Computed values

## LiNpO₃ (Cmcm)
DFT (r2SCAN) results
net spin moment: 0.0 μB per atom

## KMo₂Cl₇ (C2)
hybrid DFT (HSE06) results
calculated band gap: 3.2 eV

## AgTaO3 (R-3c)
PBEsol, harmonic results
PBEsol frequency of the lowest zone-center optical mode (imaginary given as negative): 37 1/cm
GGA-PBEsol frequency of the top Gamma-point phonon excluding the LO shift: 900 1/cm
lowest phonon frequency at cell-doubling q-points (PBEsol, negative if imaginary): -8 1/cm
largest imaginary phonon frequency from PBEsol (shown as negative, 0 if none): -8 1/cm
maximum phonon frequency (PBEsol): 900 1/cm

## SrNiF₆ (R3̄m)
r2SCAN+U results
shear modulus of elasticity: 30 GPa
elastic modulus: 77 GPa